AgIn(BF4)2 in P-3 by r2SCAN => shear modulus 3.7 GPa, Young's modulus 10.2 GPa, Poisson ratio 0.36, density 3.66 g/cm³, hydrostatic bulk modulus 11.8 GPa, universal anisotropy index 2.0
Ca5CuGa4 in P4/mmm by r2SCAN => shear modulus 27.4 GPa, Young's modulus 67.5 GPa, Poisson ratio 0.23, density 3.78 g/cm³, hydrostatic bulk modulus 42.1 GPa, universal anisotropy index 1.0
GdLuS3 in Cmcm by r2SCAN => effective density of valence states at 300 K 1.4e+19 per cm³, distance to the next valence band of its spin 0.32 eV, distance to the valence top of the other spin 0.02 eV
Hf4AlP in P4/mcc by r2SCAN => states at Fermi level with spin-orbit coupling 0.39 per eV per atom, cohesive energy with spin-orbit coupling 5.89 eV/atom
cubic perovskite barium metatitanate by r2SCAN => elastic constant (C11) 315 GPa, elastic constant (C12) 114 GPa, elastic constant (C44) 133 GPa; vs measured: C11 214 GPa (cubic), C12 140 GPa (cubic), C44 108 GPa (cubic, single crystal, paraelectric phase)
Ca6NiAg2 in P21/c by r2SCAN => states at the Fermi level 0.54 per eV per atom
Cs2Yb2SbP in P4mm, Mössbauer hyperfine parameters of 121Sb by r2SCAN+rVV10 => isomer shift against InSb (Sb) 1.41 mm/s, quadrupole coupling (Sb) -3.07 mm/s, field gradient Vzz (Sb) 7.00 ×10²¹ V/m², field gradient's asymmetry (Sb) 0.00
Ag3CuS2 in P1 by r2SCAN => electron mass (at 15° from the normal to the bc plane) 0.26 m_e, electron mass (at 11° from [011]) 0.31 m_e, electron mass (at 15° from [01−1]) 0.52 m_e
NbO(AsO4) in P4/n by r2SCAN => shear modulus 53.9 GPa, Young's modulus 124 GPa, Poisson ratio 0.15, density 4.67 g/cm³, hydrostatic bulk modulus 58.4 GPa, universal anisotropy index 0.54
Li2MgPdF6 in P1 by r2SCAN => hole mass (at 24° from [101]) 6.1 m_e, hole mass (at 3° from b) 26 m_e
KCdPO4 in Cmcm by r2SCAN => electrons per atom (filled shells, K 3p) 6.0, band centre from the valence band top (filled shells, K 3p) -10.96 eV, electrons per atom (filled shells, Cd 4d) 9.9, band centre from the valence band top (filled shells, Cd 4d) -6.53 eV, electrons per atom (filled shells, P 3p) 1.1, band centre from the valence band top (filled shells, P 3p) -4.67 eV
Cu3Au2 in C2/m by r2SCAN => volume 14.0 Å³/atom